[transition-state theory on RPBE] W monomer on Cu(100) with a quarter of the first-layer atoms replaced by Mn (remark: not checked against measurements; the adatom is metastable, as it's lower once it enters or rearranges the surface; functionals disagree on its spin; the added element's arrangement is assumed; the prefactor is assumed, and may be tenfold off): exchange rate per path with a surface atom at 25 °C = 110 s⁻¹, exchange rate per path with a surface atom at 100 °C = 20000 s⁻¹, exchange rate per path with a surface atom at 250 °C = 8.1e+06 s⁻¹, exchange rate per path with a surface atom at 400 °C = 2.4e+08 s⁻¹